[MACE-MPA-0 (machine-learned potential)] TaMo3 in Immm, orthorhombic, +3% shear strain between [010] and [001] (remark: without LO-TO splitting): highest phonon wavenumber at q = 0 (without LO–TO splitting) = 242 cm⁻¹
[PET-OMAD-S+D3(BJ) (machine-learned potential)] HgHI in P1, triclinic (remark: without LO-TO splitting): highest phonon wavenumber at q = 0 (without LO–TO splitting) = 3977 cm⁻¹
[HSE06] NbAl5 in Amm2, orthorhombic (remark: without LO-TO splitting): highest phonon wavenumber at q = 0 (without LO–TO splitting) = 327 cm⁻¹
[GGA-PBEsol] RbAuF6 in R-3m, rhombohedral (remark: without LO-TO splitting): highest phonon wavenumber at q = 0 (without LO–TO splitting) = 616 cm⁻¹
[r²SCAN] Cd2SnSiAs4 in I-42m, +3.6% uniaxial strain along [100], other dimensions held (remark: without LO-TO splitting): highest phonon wavenumber at q = 0 (without LO–TO splitting) = 370 cm⁻¹
[GGA-PBEsol] TaWSiC3 in P3m1, trigonal (remark: without LO-TO splitting): highest phonon wavenumber at q = 0 (without LO–TO splitting) = 747 cm⁻¹
[r²SCAN] In3Al2N4As in R3m, -3% biaxial strain in the (10-10) plane (remark: without LO-TO splitting): highest phonon wavenumber at q = 0 (without LO–TO splitting) = 771 cm⁻¹
[GGA-PBEsol] BaCa2Ag in P4/mmm, tetragonal (remark: without LO-TO splitting): highest phonon wavenumber at q = 0 (without LO–TO splitting) = 167 cm⁻¹